First-principles data

near-interface V_O–H defect in the a-Al2O3/β-Ga2O3(-201) stack, distance from interface 1 into the amorphous Al2O3: 3.1 Å by r²SCAN (remark: one site in one model; a lower structure may be missing; not checked against measurements) -> binding energy (positive if bound) relative to a free H atom (Fermi level at the CBM of β-Ga2O3) 2.78 eV
B on Si's site with added H near the interface of pseudomorphic Si0.75Ge0.25 on Si(001), 7.6 Å into the Si0.75Ge0.25 from interface 1 by r²SCAN (remark: one site in one model; the passivant doesn't stay bonded at the defect; not checked against measurements) -> E_bind of H (isolated-atom reference, positive = stable against loss of the atom), same charge -1 with and without the atom 0.47 eV